First-principles data

tetragonal (P42/nmc) Hf0.5Zr0.5O2 with Mg on 3.12% of the cation sites and compensating vacancies on 1.56% of the O sites, clamped to the polar phase's (001) plane at -2% biaxial strain, in its own lowest orientation, one quasi-random Zr16Hf15MgO63 cell by r²SCAN+rVV10 → Born effective charge Z* of Mg (average) 2.29 e, Born effective charge Z* of Hf (average) 5.26 e, Born effective charge Z* of Zr (average) 5.38 e, Born effective charge Z* of O (average) -2.66 e
HfO₂:Mg (3.12 cat%) in the monoclinic P21/c phase with compensating V_O on 1.56% of sites, +2% biaxial strain relative to the polar phase's (001) plane, lowest-energy orientation for this phase, one Hf₃₁MgO₆₃ SQS cell by r²SCAN+rVV10 → Born effective charge Z* of Mg (average) 2.26 e, Born effective charge Z* of Hf (average) 5.10 e, Born effective charge Z* of O (average) -2.55 e